crystal & system & functional & remark & stable charge state at the VBM of amorphous InGaZnO$_{4}$ [e] & thermodynamically stable charge state for E$_{F}$ at the a-InGaZnO$_{4}$ CBM [e] \\
\hline
In on Si's site near the interface of amorphous SiO2 on amorphous InGaZnO4 & 0.9 Å into the amorphous SiO2 from interface 2, at a site bonded to 4 O & HISS & one site in one model; shallow levels aren't counted; includes a wider rearrangement of the stack & 1 & -1 \\
nitrogen substituting for oxygen near the interface of amorphous Al$_{2}$O$_{3}$ on amorphous InGaZnO$_{4}$ & 2.7 Å deep in a-Al$_{2}$O$_{3}$, measured from interface 1 & r2SCAN & one site in one model; shallow levels aren't counted; includes a wider rearrangement of the stack; a more oxidized form may be more stable; its depth differs with its charge & 5 & -1 \\